crystal & space group & method & lowest zone-center optical phonon frequency (negative if imaginary) [cm^-1] \\
\hline
Co$_{4}$GeTi & P$\bar{6}$m2 & MACE-MPA-0 (machine-learned potential) & -129.4 \\